Calculated properties

DFT-HSE06 predicts that La<sub>Zr</sub>–Ti<sub>Zr</sub> in monoclinic zirconium dioxide (space group P2<sub>1</sub>/c, No. 14) (charge -2, spin 1/2, about C1 symmetry, nucleus: O with 1 Ti at 2.02 Å and 2 Zr at 2.02 to 2.14 Å, 2.02 Å from the atom with the most spin) has a ¹⁷O HFC principal value A<sub>ii</sub> (lowest in magnitude) of -0.98 MHz, a principal component of A(¹⁷O) with the second-largest magnitude of 3.76 MHz, an oxygen-17 hyperfine interaction tensor eigenvalue farthest from zero of 4.46 MHz and a core correction A<sub>1c</sub> to the ¹⁷O Fermi-contact hyperfine coupling of -0.29 MHz.
DFT-HSE06 gives Cu on Hf's site in HfSiO4 (space group I41/amd) (charge +1, spin 2, about C1 symmetry, nucleus: O with 1 Si at 1.67 Å and 1 Hf at 2.15 Å, 2.94 Å from the atom with the most spin) (remark: a lower, rearranged state exists) a ¹⁷O HFC principal value A<sub>ii</sub> (lowest in magnitude) of 16.5 MHz, a principal component of A(¹⁷O) with the second-largest magnitude of 17.3 MHz, an oxygen-17 hyperfine interaction tensor eigenvalue farthest from zero of -70.6 MHz and a core correction A<sub>1c</sub> to the ¹⁷O Fermi-contact hyperfine coupling of 24.6 MHz.
DFT-HSE06 gives Al<sub>Y</sub>–V<sub>O</sub> in C-type yttria (charge -1, spin 1/2, on the Y site with 6 O at a mean 2.28 Å, about C1 symmetry, nucleus: O with 4 Y at 2.24 to 2.34 Å, 6.18 Å from the atom with the most spin) a ¹⁷O HFC principal value A<sub>ii</sub> (lowest in magnitude) of -7.38 MHz, a principal component of A(¹⁷O) with the second-largest magnitude of -7.46 MHz, an oxygen-17 hyperfine interaction tensor eigenvalue farthest from zero of -10.9 MHz and a core correction A<sub>1c</sub> to the ¹⁷O Fermi-contact hyperfine coupling of 0.77 MHz.
DFT-HSE06 gives Ag<sub>Zn</sub>–V<sub>O</sub> in zincite (zinc(II) oxide) (charge +2, spin 1/2, about Cs symmetry, nucleus: O with 4 Zn at 1.96 to 1.97 Å, 5.19 Å from the atom with the most spin) a ¹⁷O HFC principal value A<sub>ii</sub> (lowest in magnitude) of -0.18 MHz, a principal component of A(¹⁷O) with the second-largest magnitude of -0.19 MHz, an oxygen-17 hyperfine interaction tensor eigenvalue farthest from zero of -6.08 MHz and a core correction A<sub>1c</sub> to the ¹⁷O Fermi-contact hyperfine coupling of 1.62 MHz.
DFT-HSE06 predicts that Si<sub>Ge</sub>–Y<sub>Ge</sub> in α-quartz germania (charge 0, spin 1/2, about C1 symmetry, nucleus: O with 1 Ge at 1.80 Å and 1 Y at 2.48 Å, with the most spin) (remark: a lower, rearranged state exists) has a ¹⁷O HFC principal value A<sub>ii</sub> (lowest in magnitude) of 88.3 MHz, a principal component of A(¹⁷O) with the second-largest magnitude of 91.6 MHz, an oxygen-17 hyperfine interaction tensor eigenvalue farthest from zero of -314 MHz and a core correction A<sub>1c</sub> to the ¹⁷O Fermi-contact hyperfine coupling of 115 MHz.
DFT-HSE06 gives Sn on Hf's site next to Ti on Hf's site in monoclinic HfO2 (space group P21/c) (charge +1, spin 1/2, about C1 symmetry, nucleus: O with 1 Sn at 2.03 Å and 2 Hf at 2.07 to 2.18 Å, 2.8 Å from the atom with the most spin) a ¹⁷O HFC principal value A<sub>ii</sub> (lowest in magnitude) of 0.88 MHz, a principal component of A(¹⁷O) with the second-largest magnitude of 1.19 MHz, an oxygen-17 hyperfine interaction tensor eigenvalue farthest from zero of -13.1 MHz and a core correction A<sub>1c</sub> to the ¹⁷O Fermi-contact hyperfine coupling of 3.70 MHz.
DFT-HSE06 predicts that Tc<sub>Al</sub> in sapphire (aluminum oxide) (charge +1, spin 3/2, about C3 symmetry, nucleus: O with 3 Al at 1.86 to 2.01 Å and 1 Tc at 1.96 Å, 1.96 Å from the atom with the most spin, mean of 3 alike) has a ¹⁷O HFC principal value A<sub>ii</sub> (lowest in magnitude) of -3.39 MHz, a principal component of A(¹⁷O) with the second-largest magnitude of 4.72 MHz, an oxygen-17 hyperfine interaction tensor eigenvalue farthest from zero of -6.52 MHz and a core correction A<sub>1c</sub> to the ¹⁷O Fermi-contact hyperfine coupling of 3.60 MHz.
DFT-HSE06 gives Fe<sub>Ga</sub>–H<sub>i</sub> in beta-gallium(III) oxide (space group C2/m, No. 12) (charge 0, spin 2, on the Ga site with 6 O at a mean 2.00 Å, about C1 symmetry, nucleus: O with 2 Ga at 1.80 to 1.89 Å and 1 Fe at 2.06 Å, 2.06 Å from the atom with the most spin) a ¹⁷O HFC principal value A<sub>ii</sub> (lowest in magnitude) of -8.48 MHz, a principal component of A(¹⁷O) with the second-largest magnitude of -10.6 MHz, an oxygen-17 hyperfine interaction tensor eigenvalue farthest from zero of -14.8 MHz and a core correction A<sub>1c</sub> to the ¹⁷O Fermi-contact hyperfine coupling of 1.28 MHz.
DFT-HSE06 predicts that Hg<sub>Sn</sub> in rutile stannic oxide (space group P4<sub>2</sub>/mnm, No. 136) (charge -1, spin 1/2, about C2h symmetry, nucleus: O with 2 Sn at 2.03 Å and 1 Hg at 2.14 Å, 2.14 Å from the atom with the most spin, mean of 2 alike) has a ¹⁷O HFC principal value A<sub>ii</sub> (lowest in magnitude) of -46.0 MHz, a principal component of A(¹⁷O) with the second-largest magnitude of -47.0 MHz, an oxygen-17 hyperfine interaction tensor eigenvalue farthest from zero of -124 MHz and a core correction A<sub>1c</sub> to the ¹⁷O Fermi-contact hyperfine coupling of 21.4 MHz.
DFT-HSE06 predicts that F<sub>O</sub>–N<sub>O</sub> in hexagonal lanthana (space group P-3m1, No. 164) (charge -1, spin 1/2, on the O site with 6 La at a mean 2.73 Å and the O site with 4 La at a mean 2.39 Å, about Cs symmetry, nucleus: O with 4 La at 2.32 to 2.46 Å, 2.46 Å from the atom with the most spin, mean of 2 alike) (remark: this charge is never the stable one; the defect's images may have set the spin's place) has a ¹⁷O HFC principal value A<sub>ii</sub> (lowest in magnitude) of 0.92 MHz, a principal component of A(¹⁷O) with the second-largest magnitude of 0.98 MHz, an oxygen-17 hyperfine interaction tensor eigenvalue farthest from zero of -9.45 MHz and a core correction A<sub>1c</sub> to the ¹⁷O Fermi-contact hyperfine coupling of 2.46 MHz.
DFT-HSE06 predicts that Hf<sub>In</sub>–F<sub>i</sub> in bixbyite indium(III) oxide (space group Ia-3, No. 206) (charge +1, spin 1/2, on the In site with 6 O at a mean 2.19 Å, about C1 symmetry, nucleus: O with 1 Hf at 2.12 Å, 2 In at 2.13 to 2.34 Å and 1 F at 2.23 Å, with the most spin) (remark: a lower, rearranged state exists) has a ¹⁷O HFC principal value A<sub>ii</sub> (lowest in magnitude) of 73.0 MHz, a principal component of A(¹⁷O) with the second-largest magnitude of 74.1 MHz, an oxygen-17 hyperfine interaction tensor eigenvalue farthest from zero of -309 MHz and a core correction A<sub>1c</sub> to the ¹⁷O Fermi-contact hyperfine coupling of 110 MHz.
DFT-HSE06 gives W<sub>Hf</sub>–O<sub>i</sub> in ordered Hf<sub>0.5</sub>Zr<sub>0.5</sub>O<sub>2</sub> (space group Pc, No. 7) (polar orthorhombic phase, Hf and Zr in alternate (001) planes, charge -1, spin 1/2, about C1 symmetry, nucleus: O with 1 W at 1.85 Å and 2 Zr at 2.30 to 2.38 Å, part of the defect, 1.85 Å from the atom with the most spin) a ¹⁷O HFC principal value A<sub>ii</sub> (lowest in magnitude) of 0.15 MHz, a principal component of A(¹⁷O) with the second-largest magnitude of 2.08 MHz, an oxygen-17 hyperfine interaction tensor eigenvalue farthest from zero of 7.08 MHz and a core correction A<sub>1c</sub> to the ¹⁷O Fermi-contact hyperfine coupling of -2.55 MHz.
DFT-HSE06 predicts that Ru on Ti's site in rutile TiO2 (space group P42/mnm) (charge +3, spin 1/2, about Cs symmetry, nucleus: O with 3 Ti at 1.88 to 1.99 Å, 5.45 Å from the atom with the most spin, mean of 4 alike) has a ¹⁷O HFC principal value A<sub>ii</sub> (lowest in magnitude) of -1.35 MHz, a principal component of A(¹⁷O) with the second-largest magnitude of -1.42 MHz, an oxygen-17 hyperfine interaction tensor eigenvalue farthest from zero of -1.93 MHz and a core correction A<sub>1c</sub> to the ¹⁷O Fermi-contact hyperfine coupling of 0.03 MHz.
DFT-HSE06 predicts that Mo on Ti's site in tetragonal SrTiO3 (space group I4/mcm) (charge 0, spin 1, about C4h symmetry, nucleus: O with 1 Mo at 1.96 Å, 1 Ti at 1.97 Å and 2 Sr at 2.70 to 2.71 Å, 1.96 Å from the atom with the most spin, mean of 4 alike) (remark: some of the distortion may be the host's own) has a ¹⁷O HFC principal value A<sub>ii</sub> (lowest in magnitude) of 3.62 MHz, a principal component of A(¹⁷O) with the second-largest magnitude of -4.44 MHz, an oxygen-17 hyperfine interaction tensor eigenvalue farthest from zero of 6.10 MHz and a core correction A<sub>1c</sub> to the ¹⁷O Fermi-contact hyperfine coupling of 0.86 MHz.
DFT-HSE06 predicts that Co<sub>Ga</sub> in IGZO (space group P2/m, No. 10) (Ga and Zn ordered in rows, charge -1, spin 3/2, about Cs symmetry, nucleus: O with 1 Ga at 1.85 Å, 2 Zn at 1.95 to 2.19 Å and 1 Co at 2.02 Å, 2.02 Å from the atom with the most spin, mean of 2 alike) has a ¹⁷O HFC principal value A<sub>ii</sub> (lowest in magnitude) of -10.2 MHz, a principal component of A(¹⁷O) with the second-largest magnitude of -11.5 MHz, an oxygen-17 hyperfine interaction tensor eigenvalue farthest from zero of -17.3 MHz and a core correction A<sub>1c</sub> to the ¹⁷O Fermi-contact hyperfine coupling of 1.59 MHz.